PBEsol on rescaled r²SCAN geometries predicts that the O interstitial (O_i) in rhenium [P6_3/mmc] (in 1 bar H2O + 1 bar H2, provided no compound precipitates) (remark: the same calculation in r2SCAN missed its lab check on heats of solution) has a log10 of the oxygen solubility (atoms per host atom) at 100 °C of -37.0, a log10 of the oxygen solubility (atoms per host atom) at 400 °C of -21.5 and a log10 of the oxygen solubility (atoms per host atom) at 800 °C of -14.2.